Formula, Case, Functional, Shortest C_ads–Ir_surf bond distance [angstrom]
C₂H₄ on clean Ir(111), "molecular adsorption, coverage 0.98 nm⁻²", vdW-DF2, 2.21